formula & symmetry & method & incompressibility [GPa] \\
\hline
Li$_{4}$Ni$_{2}$Fe$_{5}$O$_{12}$ & P2$_{1}$ & r²SCAN+U & 143 \\